Simulation summary

1. RbAg3Cd(CN)6 (space group P312, No. 149): r2SCAN density 3.15 g/cc, energy relative to competing phases 313 meV per atom, E_coh 4.78 eV/atom
2. Sr2CuWO6 (space group I4/m): HSE06 calculated smallest valence-to-conduction band separation at the same k-point 3.52 eV
3. AgBi2O2I3 (space group P4/nmm, No. 129): r2SCAN+rVV10 V/N 25.9 Å^3/atom
4. CsLiMn2Sb2 (space group P4mm): r2SCAN+rVV10 density 4.56 g/cc, E_coh 2.97 eV/atom
5. 3R-silver aluminum oxide: r2SCAN+rVV10 formation energy from the elements -2.23 eV/atom
6. Sr4Fe4O11 (space group Cmmm, No. 65), element: F: the filling of voids (the only filling that fitted) inserted F per f.u. 1
7. NaCu2InI6 (space group R3): HSE06 calculated E_gap 1.94 eV
8. Cu2BeSiSe4 (space group Pmn21, No. 31): r2SCAN V/N 19.7 Å^3/atom